With r2SCAN+rVV10, we obtain for Cl4 Hg2 In1 Tl1 (P1, triclinic) a me* (7° from c*) of 0.59 m0, an electron effective mass along a direction 3° from [100] of 0.95 m0 and a me* at 9° from b of 2.8 m0. Calculations on La2 Te5 Zr1 (Pnma, orthorhombic) with r2SCAN+rVV10 yield an electron m* (∥ b) of 0.58 m0, a me*[001] of 0.99 m0 and an effective mass of electrons along the crystallographic a axis of 1.4 m0. With r2SCAN, we obtain for F6 Li1 Na1 Pd1 (P4_2nm, tetragonal) an effective mass of conduction electrons within the a–b plane of 2.7 m0. Calculations on C9H14ClNO6 (C2/c, monoclinic) with r2SCAN+rVV10 yield an electron m* (∥ b) of 4.2 m0, a me* at 16° from [10−1] of 5.0 m0 and a me* at 9° from [101] of 9.7 m0. With r2SCAN, we obtain for F6 Na1 Ti1 Tl1 (P312, trigonal) a me*[001] of 17 m0. With r2SCAN, we obtain for C1 N2 Nd1 O2 Pr1 (P3m1, trigonal) an effective mass of conduction electrons within the a–b plane of 0.81 m0 and a me*[001] of 3.0 m0. With r2SCAN+rVV10, we obtain for BaHgS2 (Pmc21) an effective mass of electrons along the crystallographic a axis of 0.23 m0, an electron m* (∥ b) of 0.56 m0 and a me*[001] of 0.66 m0. Calculations on MgMn2Si4O12 (C2) with r2SCAN+U yield an effective mass of electrons along the crystallographic a axis of 0.80 m0 and an electron m* (∥ b) of 1.0 m0. Calculations on FrZnNiF6 (Imma) with r2SCAN+U yield a me*[001] of 3.3 m0 and an effective mass of electrons along the crystallographic a axis of 8.3 m0. With r2SCAN, we obtain for K2 O4 Se1 (Fddd, orthorhombic) an effective mass of electrons along the crystallographic a axis of 0.56 m0, an electron m* (∥ b) of 0.57 m0 and a me*[001] of 0.63 m0. Calculations on Pr1 Rb2 Se4 Sm1 (P2/m, monoclinic) with r2SCAN+rVV10 yield an electron m* (∥ b) of 0.49 m0, an electron effective mass along a direction 4° from [100] of 0.50 m0 and a me* (4° from c*) of 0.74 m0. Calculations on Ba1 F7 Ta1 (P2_1/m, monoclinic) with r2SCAN yield an effective mass mn* for electrons 4° away from the c axis of 7.8 m0 and an electron m* (∥ b) of 16 m0.